We ran GGA-PBEsol on Ir (I4/mmm) and found that its density of states within about 0.4 eV of the Fermi level is 0.946 states/eV per atom.

We ran GGA-PBEsol on CdCo$_4$Si$_3$ (R3) and found that its density of states within about 0.4 eV of the Fermi level is 0.802 states/eV per atom, its spin polarisation near the Fermi level is -25.25 % and its largest spin moment on one atom is 0.422 μB.

We ran HSE06+D3 on SrI$_2$ (R$\bar{3}$m) and found that its lattice constant a is 4.800 Å, its lattice constant c is 42.83 Å, its density is 3.980 g/cm³, its mean distance to the nearest neighbour is 3.293 Å and its mean spacing of the layers is 7.138 Å. Experimentally, SrI2 (Pbca) has a density of 4.55 g/cm³.

When Y$_2$GeSb (Cmcm) is calculated with HSE06 hybrid DFT, the calculated band gap is 0.0 eV.

When NiCo$_3$Mn$_4$ (P4/mmm) is calculated with MACE-MPA-0 (machine-learned potential), the volume is 12 Å³ per atom.

We ran GGA-PBEsol on a $\mathrm{Au_{Cu}}$ center in stannite HgCu$_2$SiTe$_4$ (I$\bar{4}$2m) (substitution level 1/8) and found that its substitution energy is 0.3 eV.

When a $\mathrm{O_{C}}$ center (next to 2 Cr, 1 Hf and 3 Ti) in CrTi$_2$HfC$_4$ (P$\bar{1}$) (substitution level 1/16) is calculated with GGA-PBEsol, the density of states within about 0.4 eV of the Fermi level is 0.419 states/eV per atom, the spin polarisation near the Fermi level is 13.74 %, the net spin moment of the cell is 2.971 μB and the largest spin moment on one atom is 0.999 μB.

We ran r2SCAN+D3(BJ)-ATM on a neutral $\mathrm{Sb_{In}}$ center (site 1 of 3) in GaIn$_5$P$_4$Sb$_2$ (C222) (pure-element reservoirs, 24-atom supercell) and found that its formation energy is 2.1 eV.

When a $\mathrm{Cu_{Zn}}$ center in Ta$_2$ZnN$_4$ (I4$_1$/amd) (substitution level 1/4) is calculated with OFR2 (remark: doubtful: the moment doesn't fit the electron count, so bands are partly filled on this k-mesh), the net spin moment of the cell is 0.707 μB and the largest spin moment on one atom is 0.303 μB.

When La$_2$Sb (I4/mmm) is calculated with WC, the density of states within about 0.2 eV of the Fermi level is 1.376 states/eV per atom.

When the (010) surface of HgCd$_2$SeTe$_2$ (Cmc2$_1$) (11.7-Å-thick slab) is calculated with PET-OMat-S (machine-learned potential), the surface energy is 0.1 J/m².

We ran GGA-PBEsol on Mo substituting for Fe in B2 CoFe (Pm-3m) (1 in 16) and found that its density of states within about 0.4 eV of the Fermi level is 0.952 states/eV per atom, its spin polarisation near the Fermi level is -53.92 %, its net spin moment of the cell is 68.69 μB and its largest spin moment on one atom is 2.773 μB.

When the (11$\bar{2}$0) surface of Zn$_4$Rh$_2$GeSi (P$\bar{6}$m2) (4.1-Å-thick slab) is calculated with r2SCAN+SOC, the density of states within about 0.2 eV of the Fermi level is 0.604 states/eV per atom.

We ran r2SCAN meta-GGA on a neutral $\mathrm{V_{S}}$ center in Ga$_3$S$_4$ (I4$_1$/amd) (28-atom supercell) and found that its density of states within about 0.4 eV of the Fermi level is 0.207 states/eV per atom.

We ran HSE06 hybrid DFT on the (100) surface of Zn$_2$Ag$_2$Ba (I4/mmm) (9.4-Å-thick slab) (remark: doubtful: it includes the strain energy of another functional's geometry) and found that its surface energy is 0.6 J/m².

When a $\mathrm{Ge_{Sb}}$ center (site 2 of 3) in Ga$_3$InAsSb$_3$ (Pm) (substitution level 1/12) is calculated with r2SCAN meta-GGA, the substitution energy is 0.5 eV.